Calculated properties

compound, space group, functional, result
tetragonal Ba2Ge2Bi, #127, r²SCAN+rVV10, mean Bader basin volume (Ba) 28.4 Å³; mean Bader basin volume (Ge) 30.8 Å³; mean Bader basin volume (Bi) 40.9 Å³
monoclinic Au6Ga2Sb, #12, r2SCAN, mean Bader basin volume (Au) 21.0 Å³; mean Bader basin volume (Ga) 13.2 Å³; mean Bader basin volume (Sb) 22.0 Å³
FeCo2, Cmcm, r2SCAN, mean Bader basin volume (Fe) 10.9 Å³; mean Bader basin volume (Co) 11.4 Å³
Sr2PbMnO6, P21/c, r²SCAN+U, mean Bader basin volume (Sr) 15.7 Å³; mean Bader basin volume (Pb) 13.0 Å³; mean Bader basin volume (Mn) 6.8 Å³; mean Bader basin volume (O) 12.9 Å³
orthorhombic HfPd, #63, r2SCAN, mean Bader basin volume (Hf) 14.3 Å³; mean Bader basin volume (Pd) 22.6 Å³
YScGa, Pnma, r2SCAN, mean Bader basin volume (Y) 19.2 Å³; mean Bader basin volume (Sc) 15.2 Å³; mean Bader basin volume (Ga) 37.5 Å³
monoclinic Ca6Sb2AsP, #14, r²SCAN+rVV10, mean Bader basin volume (Ca) 16.2 Å³; mean Bader basin volume (Sb) 62.2 Å³; mean Bader basin volume (As) 45.4 Å³; mean Bader basin volume (P) 42.5 Å³
tetragonal Pd9Sn2Sb, #123, r2SCAN, mean Bader basin volume (Pd) 16.1 Å³; mean Bader basin volume (Sn) 15.6 Å³; mean Bader basin volume (Sb) 17.1 Å³
orthorhombic V3GaC, #63, r2SCAN, mean Bader basin volume (V) 10.5 Å³; mean Bader basin volume (Ga) 17.7 Å³; mean Bader basin volume (C) 10.8 Å³
orthorhombic ZrNbB3, #63, r2SCAN, mean Bader basin volume (Zr) 11.4 Å³; mean Bader basin volume (Nb) 13.4 Å³; mean Bader basin volume (B) 9.6 Å³
orthorhombic TiBr2Cl, #38, r²SCAN+U+rVV10, mean Bader basin volume (Ti) 9.7 Å³; mean Bader basin volume (Br) 35.0 Å³; mean Bader basin volume (Cl) 30.7 Å³
LaCu7O12, Im-3, r2SCAN, mean Bader basin volume (La) 15.5 Å³; mean Bader basin volume (Cu) 7.9 Å³; mean Bader basin volume (O) 10.2 Å³
orthorhombic La2Pd9Al16, #71, r2SCAN, mean Bader basin volume (La) 22.1 Å³; mean Bader basin volume (Pd) 29.4 Å³; mean Bader basin volume (Al) 9.2 Å³
Rb3Cr2Br9, P63/mmc, r²SCAN+U+rVV10, mean Bader basin volume (Rb) 28.4 Å³; mean Bader basin volume (Cr) 10.1 Å³; mean Bader basin volume (Br) 35.5 Å³
monoclinic AgCoF5, #15, r²SCAN+U, mean Bader basin volume (Ag) 16.0 Å³; mean Bader basin volume (Co) 7.2 Å³; mean Bader basin volume (F) 14.4 Å³
triclinic Ag2RhV2Se6, #2, r2SCAN, mean Bader basin volume (Ag) 27.9 Å³; mean Bader basin volume (Rh) 15.3 Å³; mean Bader basin volume (V) 10.1 Å³; mean Bader basin volume (Se) 26.6 Å³
monoclinic La4GaTeSe2, #10, r²SCAN+rVV10, mean Bader basin volume (La) 24.4 Å³; mean Bader basin volume (Ga) 36.9 Å³; mean Bader basin volume (Te) 40.5 Å³; mean Bader basin volume (Se) 34.1 Å³
WMo2Al8, C2/m, r2SCAN, mean Bader basin volume (W) 32.0 Å³; mean Bader basin volume (Mo) 27.7 Å³; mean Bader basin volume (Al) 9.6 Å³
RbCdInI4, P21/m, r²SCAN+rVV10, mean Bader basin volume (Rb) 30.0 Å³; mean Bader basin volume (Cd) 22.4 Å³; mean Bader basin volume (In) 32.8 Å³; mean Bader basin volume (I) 52.1 Å³
BaReF8, P4/nmm, r2SCAN, mean Bader basin volume (Ba) 23.4 Å³; mean Bader basin volume (Re) 8.4 Å³; mean Bader basin volume (F) 12.2 Å³
Ba4Re6O19, I23, r2SCAN, mean Bader basin volume (Ba) 24.1 Å³; mean Bader basin volume (Re) 10.0 Å³; mean Bader basin volume (O) 13.3 Å³
rhombohedral Tl4Y3BiS8, #166, r²SCAN+rVV10, mean Bader basin volume (Tl) 29.5 Å³; mean Bader basin volume (Y) 14.6 Å³; mean Bader basin volume (Bi) 21.5 Å³; mean Bader basin volume (S) 29.2 Å³
rhombohedral Mg2Hf2Rh3, #166, r2SCAN, mean Bader basin volume (Mg) 7.0 Å³; mean Bader basin volume (Hf) 14.5 Å³; mean Bader basin volume (Rh) 27.9 Å³
trigonal ZnPtIrO6, #163, r2SCAN, mean Bader basin volume (Zn) 9.2 Å³; mean Bader basin volume (Pt) 12.2 Å³; mean Bader basin volume (Ir) 10.8 Å³; mean Bader basin volume (O) 11.2 Å³
orthorhombic Sr2InTiS5, #36, r2SCAN, mean Bader basin volume (Sr) 18.7 Å³; mean Bader basin volume (In) 17.1 Å³; mean Bader basin volume (Ti) 10.8 Å³; mean Bader basin volume (S) 28.8 Å³
Sc6MgCo2, Immm, r2SCAN, mean Bader basin volume (Sc) 16.2 Å³; mean Bader basin volume (Mg) 28.5 Å³; mean Bader basin volume (Co) 29.4 Å³
monoclinic Y2Bi2O7, #8, r2SCAN, mean Bader basin volume (Y) 12.8 Å³; mean Bader basin volume (Bi) 17.1 Å³; mean Bader basin volume (O) 14.1 Å³
Y5AuAl4, P4/mmm, r2SCAN, mean Bader basin volume (Y) 17.3 Å³; mean Bader basin volume (Au) 31.0 Å³; mean Bader basin volume (Al) 29.2 Å³
cubic WFeSn, #216, r2SCAN, mean Bader basin volume (W) 17.8 Å³; mean Bader basin volume (Fe) 13.5 Å³; mean Bader basin volume (Sn) 18.6 Å³
Fe5NiPt2, Pbam, r2SCAN, mean Bader basin volume (Fe) 10.8 Å³; mean Bader basin volume (Ni) 11.3 Å³; mean Bader basin volume (Pt) 18.8 Å³
tetragonal Sr2Ag3ZnIn4, #115, r2SCAN, mean Bader basin volume (Sr) 21.1 Å³; mean Bader basin volume (Ag) 26.6 Å³; mean Bader basin volume (Zn) 21.4 Å³; mean Bader basin volume (In) 26.9 Å³
Hg3In2Se6, R3, r²SCAN+rVV10, mean Bader basin volume (Hg) 26.1 Å³; mean Bader basin volume (In) 21.4 Å³; mean Bader basin volume (Se) 32.7 Å³